Formula & Space group & Case & Method & Remark & Result \\
\hline
hydrogenated amorphous silicon carbide (a-SiC:H, 42 at.% H, Si40C44H60 cell) & - & reaction Si-H + HF → Si-F + H2 of one molecule with one Si-H bond, scissile bond 1.49 Å, one site picked for a low-lying TS, Si reaction center bound to H (1.49 Å), C (1.85 Å), C (1.93 Å) and C (1.97 Å), departing H bound to 1 Si & r²SCAN+rVV10 & barely checked against measurements; the glass is a bond-switching model; probably about 0.2 eV too low, to judge by coupled cluster on molecules & transition-state energy relative to the gas-phase molecule and pristine glass 0.83 eV; Ea (from the molecule's lowest state next to the bond) 1.20 eV \\
SOCl2 on α-cristobalite SiO2(101) with 2.4 trimethylsiloxy and 2.4 OH groups per nm² & - & coverage 0.61 per nm², reacted: CH3SOCl2 (with CH3 from the surface, on Si) & RPBE-D3//r²SCAN+rVV10 & not checked against measurements; one of several forms of this termination; other products may be lower & reaction energy for chemisorption from the gas, with reaction at the surface (negative = exothermic) -0.49 eV \\
aqueous-phase reaction between CH3C(O)OOH and SiH(OH)(SiH3)(OSiH3) forming CH3COOH and Si(OH)2(SiH3)(OSiH3) & - & undissociated species, c = 1 mol/L, pure H2O as implicit solvent only & DLPNO-CCSD(T)/CBS//B3LYP-D4 plus ωB97M-V/SMD solvation & checked against only a few measurements & reaction free energy at 25 °C -461.8 kJ/mol \\
SiFBr⁻ + H dissociation channel of electron attachment to an isolated SiHFBr molecule & - & - & PBE0-D3(BJ)//ωB97X-D3(BJ) & not checked against measurements & Eth (thermochemical, 0 K) 0.90 eV \\
B at the symmetric tilt GB in hcp Ru with boundary plane (11-24) and tilt axis [1-100] & - & with 1.55 solute atoms per square nanometre & PBEsol & the same calculation in r2SCAN missed its lab check & energy change on moving the solute from its most stable bulk Ru site to the most stable segregation site (negative if bound) -2.52 eV \\
MoSi2 & I4/mmm & freestanding [100]-oriented nanowire, 1.65 nm in diameter,, 51 atoms per unit cell, composition Mo17Si34, T = 300 K, transport along the wire axis & PBEsol on rescaled r²SCAN geometries & not checked against measurements; functionals differ widely on its moments; its moments gain little, and may vanish with more k-points; the k-mesh may miscount a channel & ballistic-limit conductance (chemical potential shift Δμ = -0.2 eV) 8.37 G₀; ballistic-limit conductance (chemical potential shift Δμ = -0.1 eV) 8.30 G₀; ballistic-limit conductance (chemical potential shift Δμ = +0.1 eV) 7.03 G₀; ballistic-limit conductance (chemical potential shift Δμ = +0.2 eV) 7.03 G₀ \\
3C-SiC & F-43m & W_i, in the lowest-energy configuration along its migration path & PBEsol & not checked against measurements & lowest principal value of the defect elastic dipole, q = +1, Fermi energy at the valence-band maximum (expansion positive) 19.6 eV; middle of the three eigenvalues of the elastic dipole P, charge state q = +1, Fermi level pinned at the VBM, P > 0 for expansion 33.8 eV; maximum eigenvalue of the elastic dipole tensor Pij for q = +1 and EF = E_VBM (positive = expansive) 33.8 eV \\
underdense amorphous InGaZnO4 of density 4.75 g/cm³ & - & O atom (bonded to 2 In, 1 Ga and 1 Zn; 3.50 Å from the defect) at an O vacancy holding one H (charge +1; as H on metal; the missing O was bonded to 2 In and 1 Ga; nearest metals Ga at 1.8 Å, In at 2.3 Å, In at 2.4 Å, Ga at 3.3 Å and Zn at 3.4 Å) & r²SCAN & such values missed their lab check; a learned potential made the glass; the sign means little, as η is near 1 & ¹⁷O quadrupole coupling constant (C_Q) 3.71 MHz; electric field gradient asymmetry parameter 0.96 \\
silylation channel of the gas-phase Zn(CH3)2 + Si2H6 reaction leading to Zn(SiH3)(CH3) + SiH3CH3 & - & - & ωB97X-D3(BJ) & - & length of the first reactant's zinc–carbon bond undergoing reaction 1.94 Å; Mayer bond order in reactant 1 of the Zn–C bond involved in the reaction 1.01; net charge on the Zn atom in reactant 1 by Hirshfeld partitioning 0.48 e; second-reactant Si-Si bond length for the bond that reacts 2.33 Å; order of the reacting silicon-silicon bond in the second reactant from Mayer analysis 0.95; second reactant's Hirshfeld charge on the reaction-site silicon atom 0.2 e \\
short-circuited capacitor of (001)-oriented monoclinic Hf0.5Zr0.5O2 (space group P21/c) with (110)-oriented molybdenum electrodes & - & 8 cation planes thick, ordered alloy, clamped to the polar phase's lattice, twofold axis a along the polar phase's long axis, bcc Mo strained to fit the film, abrupt single-domain model & PBEsol with a finer k-mesh on r²SCAN+rVV10 geometries & not checked against measurements & ΔE vs. the same capacitor with a polar film -23 meV per formula unit \\
hydroxylated α-Al2O3(0001), with 15.3 bridging OH per nm² & - & band of the antisymmetric Si-H stretch of SiH3 bonded to O (2 modes per cell) at the reacting site after the step O-H* + SiH3(NSi2H6) → O-SiH3* + disilazane, 1.4 nm² cell & r²SCAN+rVV10 & the product may have lower forms & avg. bond length (stretching bonds) 1.488 Å; Cartesian interatomic force constant along the bond 15.8 eV/Å² \\
gaseous ZrCpCl & - & name: chloro(cyclopentadienyl)zirconium & B2GP-PLYP-D3(BJ)//ωB97X-D3(BJ) & not checked against measurements & vertical ionization energy 6.34 eV; adiabatic IP 6.32 eV; vertical electron affinity 0.63 eV \\
amorphous GaZnO_x (Ga/Zn = 1/2) & - & Zn atom (neighbours O at 1.95, 2.02, 2.03 and 2.06 Å; nearest metal Zn at 3.02 Å; 4.21 Å from the defect) at an O vacancy (charge +1; the missing O was bonded to 1 Ga and 2 Zn; nearest metals Ga at 1.8 Å, Zn at 2.1 Å, Zn at 2.3 Å, Zn at 3.2 Å and Ga at 3.4 Å) & r²SCAN & not checked against measurements; a learned potential made the glass; it may ionize in a larger cell; the isotropic part lacks core polarization; this form is never the stable one in HSE06 & zinc-67 isotropic hyperfine constant 38.4 MHz; ⁶⁷Zn hyperfine principal value (smallest in magnitude) 37.5 MHz; intermediate-magnitude principal value of the ⁶⁷Zn hyperfine tensor 37.9 MHz; ⁶⁷Zn HFC tensor principal value of greatest magnitude 39.7 MHz \\
HCl-adsorbed bixbyite Y2O3(111) (1.5 HCl/nm², initially bare) & - & lateral cell area of 1.94 nm² & rev-vdW-DF2//r²SCAN+rVV10 & - & modification-induced vacuum level shift, measured against the potential deep inside the slab 0.16 eV \\
gaseous SnOCl⁻ & - & singlet, anion of: chlorooxotin & ωB97X-D3(BJ) & - & Hirshfeld charge of the tin atom 0.10 e; Hirshfeld charge of the oxygen atom -0.64 e; Hirshfeld charge of the chlorine atom -0.47 e \\
[Ir(NH3)3(H2O)3]3+ (solvent: water) & - & oct., spin mult. 1 & ωB97M-V/SMD//B3LYP-D4 with no outer waters & - & lowest Wiberg bond order from Ir to ammonia 0.53; highest Wiberg bond order from Ir to ammonia 0.54; WBI_min(Ir–OH2) 0.30; largest Ir–O(water) Wiberg bond index 0.31 \\
the gas-phase dissociative electron attachment e⁻ + SnMeBr2 → SnMeBr⁻ + Br & - & - & ωB97M-V//ωB97X-D3(BJ) & not checked against measurements & Eth (thermochemical, 0 K) 0.67 eV \\
Mo(NH3)Br2*-to-Mo(HBr)(NH2)Br* conversion on Mo/N-terminated beta-Mo2N(001) & - & - & RPBE//rev-vdW-DF2 & this method puts whole depositions too far uphill & energy change of the surface reaction, each species adsorbed on its own 1.41 eV \\
gaseous BBr3(NCMe)⁻ & - & doublet, anion of: (acetonitrile)tribromoboron & ωB97X-D3(BJ) & - & Hirshfeld charge of the boron atom 0.05 e; Hirshfeld charge per Br atom -0.25 e; Hirshfeld charge on the acetonitrile ligand -0.29 e; Hirshfeld spin population ρ_spin(B) 0.05; per-atom Br Hirshfeld spin population 0.00; Hirshfeld spin population on the acetonitrile ligand 0.92 \\
ferroelectric orthorhombic HfO2 & - & C_O, charge -1, spin 1/2, on the O site with 4 Hf at a mean 2.18 Å, about C1 symmetry, nucleus: O with 4 Hf at 2.12 to 2.26 Å, 2.53 Å from the atom with the most spin & HSE06 & the electron may be partly the host's own & smallest-magnitude principal value of the ¹⁷O hyperfine tensor -23.0 MHz; intermediate-magnitude principal value of the ¹⁷O hyperfine tensor -23.4 MHz; ¹⁷O A-tensor eigenvalue of largest magnitude -54.1 MHz; core spin-polarisation contribution to A_iso(¹⁷O) 8.11 MHz \\
reaction CH* → C* + H* on Al/Sc-terminated Al3Sc(111) precovered with 14.6 N per nm² & - & simulation cell of 1.16 nm² in the surface plane & harmonic transition-state theory on rev-vdW-DF2 & this method missed its lab check on clean surfaces' barriers; the surface itself rearranges; the layer rearranges into a lower form than its reference; the layer has a lower arrangement that the search missed; the barrier may be too high, as the path starts above the reactants' lowest state; counts from the reactant's rearranged layer; may include a further rebuilding of the surface & log10 of the forward rate constant in s⁻¹ at 200 °C -5.1; log10 of the forward rate constant in s⁻¹ at 300 °C -1.9; log10 of the forward rate constant in s⁻¹ at 400 °C 0.4 \\
the gas-phase reaction MoCl5(OSiMe3) → MoCl5 + OSiMe3 & - & - & r²SCAN-D4//PBE0-D3(BJ) & not checked against measurements & bond dissociation enthalpy at 298 K 266.6 kJ/mol \\
CHCHC* fragmentation step giving CHC* + CH* on an Rh(211) slab & - & - & harmonic transition-state theory on optB88-vdW//rev-vdW-DF2 & the same calculation in rev-vdW-DF2 missed its lab check on barriers & log10 of the forward rate constant in s⁻¹ at 200 °C 0.0; log10 of the forward rate constant in s⁻¹ at 300 °C 2.3; log10 of the forward rate constant in s⁻¹ at 400 °C 3.9; log₁₀(k_−1/s⁻¹), reverse step, per site with θ = 1 for each reacting adsorbate, T = 300 °C -0.9 \\
bare Mo(110) & - & surface Mo atom (bonded to H and 10 Mo, and to C of the adsorbate; level with the adsorbate-free surface's top heavy atom) beside intact adsorbed MeCHO, coverage 0.89 per nm² & r²SCAN+rVV10 & - & r(Mo-H) 1.98 Å; minimum Mo–Mo bond length 2.64 Å; maximum Mo–Mo bond length 3.25 Å; surface–adsorbate Mo–C bond length 2.32 Å \\